With HLE16, we obtain for As1 La1 O3 [R3m, no. 160] a mean electronic dielectric constant ε$_∞$ of 3.642, a directionally averaged long-wavelength refractive index of 1.909 and a signed birefringence (n$_ε$ − n$_ω$) of -0.189.